According to DFT-r2SCAN, In2Bi3Sb (P-6m2) (remark: doubtful: the cell and its end members may not have kept one structure) has a mixing enthalpy with respect to P6/mmm InBi2 and P6/mmm InSb2 of 1.281 meV per atom.

At the DFT-PBEsol level, InBiSb (P63/mmc) (remark: doubtful: the cell and its end members may not have kept one structure) shows a mixing enthalpy with respect to P6/mmm InBi2 and P6/mmm InSb2 of 0.726 meV per atom.